DFT results

| Formula | Symmetry | Functional | Remark | Formation energy [eV per atom] |
|---|---|---|---|---|
| Sr$_5$AsP$_7$ | Cm | r²SCAN+D4 | doubtful: it includes the strain energy of another functional's geometry | -1.0 |